First-principles data

At the PBEsol+D3 level, CsZnCdBO3Cl2 in No. 146 shows a polycrystalline shear modulus in the Voigt-Reuss-Hill approximation of 9.00 GPa, a VRH-averaged elastic modulus E of 24.60 GPa, a highest zone-center phonon frequency of the computed cell of 1254 cm⁻¹, a ΔH_mix relative to CsZn2BO3Cl2 (R32) and CsCd2BO3Cl2 (R32) of -0.790 meV atom⁻¹, an isotropic Poisson ratio (VRH) of 0.367 and a longitudinal sound velocity v_l (polycrystalline) of 3.528 km s⁻¹.
At the r²SCAN level, neutral antisite As on the Au sublattice in LaAuAs in No. 156 (pure-element reservoirs, 27-atom supercell) (remark: doubtful: a reported test of magnetic order or of stability may not show what is said of it) shows an E_form of 0.23 eV.
At the HSE level, Lu substituting for La (next to 3 As, 2 Bi and 1 Te) in La6BiAs3Te2 in P-1 (1 in 18) shows a ΔE_sub of 0.75 eV.
According to MACE-MPA-0 (machine-learned potential), Ga-site Fe (site 4 of 4) in InGa4Al3As8 in No. 6 (1/16 substitution) has a ΔE_sub of 1.58 eV.